Calculated properties

Crystal & Space group & Case & Functional & Remark & Result \\
\hline
epsilon-FeSi & P213 & Mn substituting for Fe, 6.25% Mn & DFT-PBEsol & - & cell spin magnetic moment 1 μ_B; max. atomic spin moment m$_{s}$ 0.646 μ_B \\
rhombohedral bismuth iron oxide & R3c & Fe-site Mn, substitution level 1/6 & DFT-PBEsol & - & cell spin magnetic moment 0.997 μ_B; max. atomic spin moment m$_{s}$ 3.638 μ_B \\
HfZr$_{2}$TiO$_{8}$ & P2 & O-site N (site 2 of 4), substitution level 1/32 & r2SCAN+D3(BJ)-ATM & - & cell spin magnetic moment 1 μ_B; max. atomic spin moment m$_{s}$ 0.624 μ_B \\
Mg4ZnO5 & Immm & N substituting for O (site 1 of 3), 1 in 25 & DFT-PBEsol & - & cell spin magnetic moment 1 μ_B; max. atomic spin moment m$_{s}$ 0.380 μ_B \\
Ba2ZrTiO6 & P4mm & neutral H interstitial, 30-atom cell & DFT-PBE & doubtful & cell spin magnetic moment 0.259 μ_B; max. atomic spin moment m$_{s}$ 0.101 μ_B \\
rock-salt NaF & Fm-3m & O substituting for F, 1 in 16 & DFT-PBEsol & - & cell spin magnetic moment 0.999 μ_B \\
half-Heusler TiPtGe & F$\bar{4}$3m & Pt-site Ir, substitution level 1/8 & DFT-PBEsol & doubtful & cell spin magnetic moment 0.323 μ_B; max. atomic spin moment m$_{s}$ 0.034 μ_B \\
TiSiC2 & R3m & N substituting for C (next to 1 Si and 3 Ti), 6.25% N & revTPSS & doubtful & cell spin magnetic moment 0.261 μ_B; max. atomic spin moment m$_{s}$ 0.034 μ_B \\